[PBEsol ΔSCF on r2SCAN+rVV10 geometries] Ir(111) (clean surface), surface Ir atom (bonded to 9 Ir, and to Cl and Mo of the adsorbate; 0.1 Å above the adsorbate-free surface's top heavy atom) beside the adsorbed product of the step MoCl4* → MoCl3* + Cl* (earlier: MoCl5 dissociates at its bond to Cl), surface coverage 0.98 nm⁻² (remark: its lab check passed, but had no case like this; the product may have lower forms): core-level Ir 4f7/2 binding energy (from the Fermi level, calibrated to one measured line) = 60.61 eV, core-level Ir 4f7/2 binding-energy shift (relative to the substrate's own line) = -0.20 eV